Computed values

crystal & case & method & remark & +2/0 CTL referenced to the 4H-SiC VBM [eV] \\
\hline
carbon in place of silicon close to where SiO$_{2}$ meets the polar surfaces of the 4H polytype of SiC & in 4H-SiC at a depth of 1.4 Å from its C-face (000-1) interface with SiO$_{2}$ (no. 2), 4 C in the site's first shell & r²SCAN & one site in one model; includes a wider rearrangement of the stack; the same calculation in HSE06 missed its lab check & 0.19 \\